Computed values

formula; space group; case; theory; remark; result
BaSrNbTiO₆; P4mm; -; revPBE; -; density of states N(E) averaged over approximately EF ± 0.2 eV 0.198 states/eV per atom
WReO6; P4/mmm; -; GGA-PBEsol; -; density of states N(E) averaged over approximately EF ± 0.2 eV 0.165 states/eV per atom
L12 TiPt₃; -; -; GGA-PBEsol; -; "density of states N(E) averaged over approximately EF ± 0.2 eV 0.424 states/eV per atom; average Fermi velocity 2.594 10⁵ m/s; G_Hill 125.1 GPa; E_Hill 324.8 GPa; elastic modulus C11 387.8 GPa; elastic modulus C12 208.0 GPa"
BAl₃AsSb₃; R3m; -; r2SCAN+D3(BJ); doubtful; density of states N(E) averaged over approximately EF ± 0.2 eV 0.018 states/eV per atom
Bi₂Mn₂O₃Se₂; I4/mmm; +1% uniaxial strain along [100]; DFT-LDA; not the ground state; "density of states N(E) averaged over approximately EF ± 0.2 eV 0.428 states/eV per atom; spin polarization around the Fermi energy -7.37 %; largest local spin magnetic moment μ_spin 3.638 Bohr magnetons"
HgSiN2; P3m1; +1.2% biaxial strain in the (11-20) plane; GGA-PBE; doubtful; density of states N(E) averaged over approximately EF ± 0.2 eV 0.111 states/eV per atom
BaY2Zr; P-6m2; +1% uniaxial strain along [1-100]; r²SCAN; -; density of states N(E) averaged over approximately EF ± 0.2 eV 1.118 states/eV per atom
Zr₃In₂Ga₃; P6̄m2; -; GGA-PBEsol; -; density of states N(E) averaged over approximately EF ± 0.2 eV 0.586 states/eV per atom